DFT results

- 4H-germanium (P6$_{3}$/mmc), substitutional boron dopant, site 4e at 0 0 0.09: DD-RSH-CAM (−1/0) acceptor level above the valence band 0.02 eV, (−1/0) acceptor level below the conduction band 0.49 eV [measured: Ge (Fd-3m): defect level above the valence band = 0.0104 eV (for B, 300 K, acceptor); Ge (phase not stated): defect level above the valence band = 0.0104 eV (for B, 50 to 300 K, acceptor, electrical measurements)]
- (0 1 0) cerium thioborate surface (Pna2$_{1}$), top layer S, then S: DFT-r2SCAN E$_{vac}$ − E$_{HOMO}$ of the slab 5.26 eV, direction-averaged surface stress (tensile positive) 0.6 N/m